Simulation summary

Within HSE06@PBE, cubic strontium tin oxide (P = 10 GPa) is found to have a calculated bandgap of 3.90 eV. Experimentally, SrSnO3 (Pnma) at ambient pressure has a band gap of 4.0 eV (approximate value).
beta-dilithium sulfate (-3% [010] uniaxial strain) was studied in GGA-PBE, where its calculated bandgap equals 6.13 eV.
Within PW91, alpha-molybdenum(IV) telluride (P = 1 GPa) is found to have a calculated bandgap of 0.63 eV. Experiment gives MoTe2 (2H, P63/mmc) at ambient pressure a band gap of 1.0 eV (bulk, indirect).
Ga1 In3 O6 (space group #146) (+2% equibiaxial strain in (0001), other strain components zero) was studied in HSE06@PBE, where its calculated bandgap equals 2.56 eV.